First-principles data

bare rutile GeO2(110), ordered monolayer of the phosphonic acid C6H7O3P (R-PO(OH)2 → RPO3H* + H*, R = phenyl, H* on a surface anion), 4.2 molecules per nm², 3 per cell; rev-vdW-DF2 (remark: this kind of calculation missed its lab check; sensitive to the slab's thickness; not every molecule is bonded to the surface; protons moved, so the layer isn't quite the equation's product); monolayer thickness (top atom of the uncoated surface to top atom of the molecules, excluding H) 6.2 Å
bare GaN(10-10) surface, ordered monolayer of the carboxylic acid C13H26O2 (R-COOH → RCOO* + H*, R = dodecyl, H* on a surface anion), packing density 3.04 molecules/nm², 1 per supercell; rev-vdW-DF2 (remark: this kind of calculation missed its lab check); monolayer thickness (top atom of the uncoated surface to top atom of the molecules, excluding H) 10.6 Å
bare monoclinic ZrO2(001), ordered monolayer of the sulfonic acid C12H26O3S (R-SO3H → RSO3* + H*, R = dodecyl, H* on a surface anion), 2.48 molecules per nm², 2 per cell; rev-vdW-DF2 (remark: this kind of calculation missed its lab check; includes a rearrangement of the surface); monolayer thickness (top atom of the uncoated surface to top atom of the molecules, excluding H) 9.3 Å
bare (101) surface of anatase TiO<sub>2</sub>, ordered monolayer of C6H6O (R-OH → RO* + H*, R = phenyl, H* on a surface anion), packing density 3.45 molecules/nm², 2 per supercell; rev-vdW-DF2 (remark: this kind of calculation missed its lab check); monolayer thickness (top atom of the uncoated surface to top atom of the molecules, excluding H) 4.4 Å
clean rutile SnO<sub>2</sub> (110) surface, ordered monolayer of the phosphonic acid C11H23O3P (R-PO(OH)2 → RPO3H* + H*, R = undec-10-enyl, H* on a surface anion), packing density 3.11 molecules/nm², 2 per supercell; rev-vdW-DF2 (remark: this kind of calculation missed its lab check; sensitive to the slab's thickness; a proton has passed between the heads, so the equation gives their average form); monolayer thickness (top atom of the uncoated surface to top atom of the molecules, excluding H) 9.7 Å
bare Al(111) surface, ordered monolayer of the carboxylic acid C13H26O2 (R-COOH → RCOO* + ½ H2, R = dodecyl), packing density 3.63 molecules/nm², 1 per supercell; rev-vdW-DF2 (remark: this kind of calculation missed its lab check); monolayer thickness (top atom of the uncoated surface to top atom of the molecules, excluding H) 12.4 Å
bare Ti(0001) surface, ordered monolayer of the phosphonic acid C10H6F17O3P (R-PO(OH)2 → RPO3H* + ½ H2, R = 1H,1H,2H,2H-perfluorodecyl), packing density 2.69 molecules/nm², 1 per supercell; rev-vdW-DF2 (remark: this kind of calculation missed its lab check; r2SCAN+rVV10's magnetism here may be an artefact; a packing that reacted further is lower, so the layer may not last; without spin, though the layer may be magnetic); monolayer thickness (top atom of the uncoated surface to top atom of the molecules, excluding H) 12.2 Å
bare Ta(110) surface, ordered monolayer of the phosphonic acid C11H26NO3P (R-PO(OH)2 → RPO3H* + ½ H2, R = 11-aminoundecyl), packing density 5.21 molecules/nm², 2 per supercell; rev-vdW-DF2 (remark: this kind of calculation missed its lab check); monolayer thickness (top atom of the uncoated surface to top atom of the molecules, excluding H) 16.9 Å
bare Pd(111) surface, ordered monolayer of the amine C10H6F17N (R-NH2 → RNH2*, R = 1H,1H,2H,2H-perfluorodecyl), packing density 3.05 molecules/nm², 1 per supercell; rev-vdW-DF2 (remark: this kind of calculation missed its lab check; r2SCAN+rVV10's magnetism here may be an artefact); monolayer thickness (top atom of the uncoated surface to top atom of the molecules, excluding H) 12.1 Å
4H-SiC(0001), with one OH on each top Si atom, ordered monolayer of the aminosilane C16H21NSi (O-H* + R-SiMe2(NMe2) → O-SiMe2R* + HNMe2, R = biphenyl-4-yl), packing density 2.44 molecules/nm², 1 per supercell; rev-vdW-DF2 (remark: this kind of calculation missed its lab check; on the hexagonally stacked one of this polytype's two terraces); monolayer thickness (top atom of the uncoated surface to top atom of the molecules, excluding H) 7.3 Å
bare TiN(100), ordered monolayer of the phosphonic acid C18H39O3P (R-PO(OH)2 → RPO3H* + ½ H2, R = octadecyl), 4.48 molecules per nm², 2 per cell; rev-vdW-DF2 (remark: this kind of calculation missed its lab check); monolayer thickness (top atom of the uncoated surface to top atom of the molecules, excluding H) 21.0 Å
bare Ru(10-10) surface, ordered monolayer of the phosphonic acid C8H19O3P (R-PO(OH)2 → RPO3H* + ½ H2, R = octyl), packing density 3.49 molecules/nm², 2 per supercell; rev-vdW-DF2 (remark: this kind of calculation missed its lab check); monolayer thickness (top atom of the uncoated surface to top atom of the molecules, excluding H) 9.3 Å
bare tetragonal W2N(001), of the β-Mo2N type, ordered monolayer of the amine C8H19N (R-NH2 → RNH2*, R = octyl), 5.46 molecules per nm², 1 per cell; rev-vdW-DF2 (remark: this kind of calculation missed its lab check); monolayer thickness (top atom of the uncoated surface to top atom of the molecules, excluding H) 11.5 Å
bare Ag(111) surface, ordered monolayer of the amine C4H11N (R-NH2 → RNH2*, R = butyl), packing density 3.97 molecules/nm², 2 per supercell; rev-vdW-DF2 (remark: this kind of calculation missed its lab check; not every molecule is bonded to the surface); monolayer thickness (top atom of the uncoated surface to top atom of the molecules, excluding H) 5.5 Å
bare Pt(111) surface, ordered monolayer of the phosphonic acid C4H11O3P (R-PO(OH)2 → RPO3H* + ½ H2, R = butyl), packing density 5 molecules/nm², 1 per supercell; rev-vdW-DF2 (remark: this kind of calculation missed its lab check; includes a rearrangement of the surface); monolayer thickness (top atom of the uncoated surface to top atom of the molecules, excluding H) 7.5 Å
bare Cu(100), ordered monolayer of the carboxylic acid C7H5F9O2 (R-COOH → RCOO* + ½ H2, R = 1H,1H,2H,2H-perfluorohexyl), 2.25 molecules per nm², 1 per cell; rev-vdW-DF2 (remark: this kind of calculation missed its lab check); monolayer thickness (top atom of the uncoated surface to top atom of the molecules, excluding H) 7.3 Å
bare NiAl(110) surface, ordered monolayer of the carboxylic acid C3H6O2 (R-COOH → RCOO* + ½ H2, R = ethyl), packing density 4.33 molecules/nm², 1 per supercell; rev-vdW-DF2 (remark: this kind of calculation missed its lab check); monolayer thickness (top atom of the uncoated surface to top atom of the molecules, excluding H) 4.4 Å
bare RuO<sub>2</sub>(110) surface, ordered monolayer of the amine C6H7N (R-NH2 → RNH2*, R = phenyl), packing density 5.1 molecules/nm², 2 per supercell; rev-vdW-DF2 (remark: this kind of calculation missed its lab check; r2SCAN+rVV10's magnetism here may be an artefact; without spin, though the layer may be magnetic); monolayer thickness (top atom of the uncoated surface to top atom of the molecules, excluding H) 4.9 Å
(110)-oriented silicon passivated with one hydrogen atom on each topmost atom, ordered monolayer of the alkyne C14H26 (Si-H* + R-C≡CH → Si-CH=CHR*, R = dodecyl), packing density 4.79 molecules/nm², 2 per supercell; rev-vdW-DF2 (remark: this kind of calculation missed its lab check); monolayer thickness (top atom of the uncoated surface to top atom of the molecules, excluding H) 15.5 Å
bare Ni(111), ordered monolayer of the alkyne C20H38 (R-C≡CH → RCC* + ½ H2, R = octadecyl), 3.85 molecules per nm², 1 per cell; rev-vdW-DF2 (remark: this kind of calculation missed its lab check); monolayer thickness (top atom of the uncoated surface to top atom of the molecules, excluding H) 17.7 Å
clean θ-TaN(0001) (Ta-terminated), ordered monolayer of the amine C4H11N (R-NH2 → RNH2*, R = butyl), packing density 3.84 molecules/nm², 2 per supercell; rev-vdW-DF2 (remark: this kind of calculation missed its lab check); monolayer thickness (top atom of the uncoated surface to top atom of the molecules, excluding H) 5.8 Å
bare Co(0001), ordered monolayer of the phosphonic acid C18H39O3P (R-PO(OH)2 → RPO3H* + ½ H2, R = octadecyl), 4.76 molecules per nm², 1 per cell; rev-vdW-DF2 (remark: this kind of calculation missed its lab check); monolayer thickness (top atom of the uncoated surface to top atom of the molecules, excluding H) 22.8 Å
bare AlN(10-10) surface, ordered monolayer of the carboxylic acid C8H8O2 (R-COOH → RCOO* + H*, R = benzyl, H* on a surface anion), packing density 3.24 molecules/nm², 1 per supercell; rev-vdW-DF2 (remark: this kind of calculation missed its lab check); monolayer thickness (top atom of the uncoated surface to top atom of the molecules, excluding H) 6.0 Å
bare MgO(100), ordered monolayer of the carboxylic acid C9H18O2 (R-COOH → RCOO* + H*, R = octyl, H* on a surface anion), 3.79 molecules per nm², 1 per cell; rev-vdW-DF2 (remark: this kind of calculation missed its lab check); monolayer thickness (top atom of the uncoated surface to top atom of the molecules, excluding H) 9.4 Å
bare WC(0001), ending in W, ordered monolayer of the phosphonic acid C4H11O3P (R-PO(OH)2 → RPO3H* + ½ H2, R = butyl), packing density 3.42 molecules/nm², 1 per supercell; rev-vdW-DF2 (remark: this kind of calculation missed its lab check); monolayer thickness (top atom of the uncoated surface to top atom of the molecules, excluding H) 6.7 Å
bare tetragonal SrTiO3(001), SrO-ended, ordered monolayer of the alcohol C18H38O (R-OH → RO* + H*, R = octadecyl, H* on a surface anion), packing density 4.95 molecules/nm², 3 per supercell; rev-vdW-DF2 (remark: this kind of calculation missed its lab check); monolayer thickness (top atom of the uncoated surface to top atom of the molecules, excluding H) 21.3 Å